Calculated properties

According to r2SCAN, ordered Al0.75Ga0.25As in P-43m, cubic has a Vickers hardness (empirical model) of 6.877 GPa, an isotropic aggregate V_P of 5.771 km s⁻¹, an aggregate shear-wave velocity V_S of 3.336 km s⁻¹ and a Debye temperature from elastic constants of 388.6 K.

At the HSE06 level, a TiNbMoAl(110) slab in P4mm, tetragonal (6.9 Å thick film) (remark: doubtful: it includes the strain energy of another functional's geometry) shows a surface energy σ of 2.44 J/m².

According to PBEsol, a TaPd2Zn(110) slab in P4/mmm, tetragonal (6.0 Å thick film) has a DOS within ~0.2 eV of E_F of 0.610 states/eV per atom.

According to r2SCAN+SOC, Hf5Si4 in P63/mcm has a ΔH_f of -0.76 eV per atom.

According to LDA, a Ti2Co2Al(100) slab in P4/mbm, tetragonal (10.1 Å thick film) (remark: doubtful: it includes the strain energy of another functional's geometry) has a surface energy σ of 2.46 J/m².

According to MACE-MPA-0 (machine-learned potential), In2SnTeO8 in Cmmm has an atomic volume of 12.9 Å3/atom.

According to PBEsol, the (100) surface of Ti2VSi2 in P4/mbm (9.6 Å film) has a ⟨d_NN⟩ of 2.466 Å, a slab thickness between the outermost nuclei of 8.393 Å and a shortest interatomic distance of 2.378 Å.

According to HSE06, a TiNb2C2(110) slab in C2/c, monoclinic (13.3 Å thick film) has a DOS within ~0.2 eV of E_F of 0.346 states/eV per atom.

According to PBEsol, the (11-20) surface of LiRuO3 in R3c (7.5 Å film) has a surface energy σ of 1.21 J/m².

According to r2SCAN+SOC, PtSi2 in Pnnm, orthorhombic has an atomic volume of 16.0 Å3/atom.

According to LDA, an YMn4Si2(110) slab in Cmmm, orthorhombic (14.7 Å thick film) has a WF of 5.16 eV.

At the HSE06+D3(BJ) level, a neutral lanthanum vacancy in La2SeF2Cl2 in R-3m, rhombohedral (28-site supercell) (remark: doubtful: the cell, or its vacuum, may be too small for this result) shows a computed maximum bandgap in the neighbourhood of the Fermi energy of 1.760 eV, a computed highest occupied to lowest unoccupied eigenvalue gap of 1.100 eV, a total spin moment per cell of 1 μ_B and a maximum local spin moment of 0.723 μ_B.

According to mBEEF, a neutral bismuth antisite on the thallium site (site 1 of 2) in YTl2BiS4 in P2/m, monoclinic (relative to the pure elements, supercell of 32 atoms) (remark: doubtful: it includes the strain energy of another functional's geometry) has a formation enthalpy of 2.33 eV.

At the PET-OMat-S (machine-learned potential) level, MnCo4 in I4/m, tetragonal shows a ΔH_f of 0.06 eV per atom.

According to r2SCAN, antimony at the silicon position in BaScSi in P4/nmm, tetragonal (1 of 8 replaced) has a substitutional energy of -0.93 eV.

At the r2SCAN level, a RbLiZnO2(100) slab in I-4m2, tetragonal (3.5 Å thick film) shows an ionization energy of 4.11 eV.

At the r2SCAN level, a neutral gold vacancy (site 3 of 5) in PtAu15 in P-6m2, hexagonal (Au-rich environment, 32 atoms per supercell) shows a formation enthalpy of 0.57 eV.

According to WC, CuAg2InTiSe4 in P-42m, tetragonal (remark: doubtful: it includes the strain energy of another functional's geometry) has a mixing enthalpy with respect to P-43m Ag3InTiSe4 and P-43m Cu3InTiSe4 of -20.09 meV/atom.

According to HSE06, AgCuIn2Te4 in I-42m has a ΔH_f of -0.42 eV per atom.

According to HSE06, the neutral calcium self-interstitial in CaBi2ZrO6 in R3, rhombohedral (30-site supercell) has a computed maximum bandgap in the neighbourhood of the Fermi energy of 2.090 eV and a computed highest occupied to lowest unoccupied eigenvalue gap of 2.090 eV.

According to r2SCAN, the neutral rubidium self-interstitial in RbCrSe2 in R-3m, rhombohedral (28-site supercell) has a largest displacement of a host atom of 0.675 Å.

At the PBEsol level, a Mo3CrC4(100) slab in Imm2, orthorhombic (5.7 Å thick film) shows a WF of 4.32 eV.

At the r2SCAN level, a neutral tellurium vacancy (site 2 of 4) in ordered Mg0.375Zn0.625Se0.5Te0.5 in Pm, monoclinic (relative to the pure elements, supercell of 32 atoms) shows a formation enthalpy of 3.45 eV.

At the PET-OMAD-S (machine-learned potential) level, Nb2WB6 in R-3m, rhombohedral shows a bulk modulus B_0 of 264 GPa.

At the HSE06 level, zinc at the gold position in L12 Au3Cu (1 of 24 replaced) shows a DOS within ~0.4 eV of E_F of 0.250 states/eV per atom.

According to HSE06, IrCo in P-6m2, hexagonal (remark: doubtful: it includes the strain energy of another functional's geometry) has a ΔH_f of -0.03 eV per atom.

According to HSE06, a neutral sulfur vacancy (site 2 of 2) in KCrS2 (potassium chromium disulfide) in R3m, rhombohedral (28-site supercell) has a computed highest occupied to lowest unoccupied eigenvalue gap of 0.254 eV, a total spin moment per cell of 23 μ_B and a maximum local spin moment of 3.469 μ_B.

At the sX-LDA level, HfTaIr6 in Fm-3m, cubic shows a DOS within ~0.4 eV of E_F of 0.382 states/eV per atom.

According to HSE06, La2Mn2CGe2 in C2/m (remark: doubtful: it includes the strain energy of another functional's geometry) has a ΔH_f of 0.01 eV per atom.

According to PBEsol, a neutral cobalt antisite on the titanium site (next to 4 Co, 1 Rh and 9 Ti) in Ti4RhCo in P4/mmm, tetragonal (24-site supercell) (remark: doubtful) has a total spin moment per cell of 2.101 μ_B.

According to r2SCAN+rVV10, silver at the germanium position in thortveitite-type indium germanate in C2/m, monoclinic (1 of 6 replaced) has a total spin moment per cell of 1 μ_B and a maximum local spin moment of 0.480 μ_B.

At the LDA level, a neutral mercury vacancy (next to 4 S) in Hg2Zn4S3Se3 in P1, triclinic (relative to the pure elements, supercell of 24 atoms) (remark: doubtful: it includes the strain energy of another functional's geometry) shows a formation enthalpy of 2.74 eV.